Calculated properties

Formula, Method, Remark, Result
tetragonal Nb3B2(100)/cubic Pd13Te3(100) interface, r2SCAN+rVV10, -, work of separation 4.62 J/m^2; smallest cross-interface atomic separation 2.18 Å; contact potential difference V_CPD -0.745 eV
Ru(0001) on TaN(10−11) (ε-TaN structure), r2SCAN+rVV10, -, work of separation 3.86 J/m^2; work of adhesion (limited to the metal's work of cohesion) 3.86 J/m^2; wetting angle θ 79.0 degrees; equilibrium interfacial distance d0 1.73 Å
Al(111) on YF3(010) (β-YF3 structure), r2SCAN+rVV10, this method failed a lab check: a work of adhesion's change between two substrates, work of separation 0.270 J/m^2; work of adhesion (limited to the metal's work of cohesion) 0.269 J/m^2; wetting angle θ 138 degrees
"Fm-3m SnTe(111) on F-43m GaAs(111)A, fit 3", r2SCAN+rVV10, -, work of separation 0.506 J/m^2; smallest cross-interface atomic separation 2.69 Å; potential step due to the interface dipole -0.0493 eV
monoclinic ZnWO4(010)/monoclinic MgWO4(010) interface, r2SCAN+rVV10, -, work of separation 1.54 J/m^2; smallest cross-interface atomic separation 2.14 Å; potential step due to the interface dipole 0.251 eV
P42/ncm AuBr(001) on C2/m Ga2O3(100), r2SCAN+rVV10, -, work of separation 0.262 J/m^2; smallest cross-interface atomic separation 3.18 Å; potential step due to the interface dipole -0.284 eV
rhombohedral GeTe(11-20)/cubic Cs2SnCl6(110) interface, r2SCAN+rVV10, -, work of separation 0.150 J/m^2; smallest cross-interface atomic separation 3.42 Å; potential step due to the interface dipole 0.0220 eV
"cubic HfC(100)/cubic Rh(111) interface, coincidence cell 2", r2SCAN+rVV10, -, work of separation 3.67 J/m^2; smallest cross-interface atomic separation 2.07 Å; contact potential difference V_CPD -0.928 eV